Simulation summary

Compound & System & Functional & Remark & Quadrupole coupling C_Q of ¹¹⁵In [MHz] & Field-gradient asymmetry η \\
\hline
amorphous InGaZnO4 (cooled at 270 K/ps) & In atom (bonded to 6 O at 2.15 to 2.33 Å), defect-free, quenched sample 1 & r2SCAN meta-GGA & such values missed their lab check, which had only other elements; a learned potential made the glass; the sign means little, as η is near 1 & 151 & 0.97 \\